We ran HSE06 on r²SCAN geometries on an O atom (bonded to 1 Ga and 2 Zn; 3.34 Å from the defect) at an O vacancy holding two H (charge +2; as one H on metal and a hydroxyl; the missing O was bonded to 2 Ga and 2 Zn; nearest metals Ga at 1.8 Å, Ga at 1.9 Å, Zn at 2.6 Å, Zn at 3.4 Å and Zn at 3.6 Å) in reduced-density amorphous InGaZnO4 (ρ = 5.24 g cm⁻³) (remark: such values missed their lab check; a learned potential made the glass; includes a lasting rearrangement of the glass) and found that its electric quadrupole coupling constant C_Q of the O-17 nucleus is -3.46 MHz.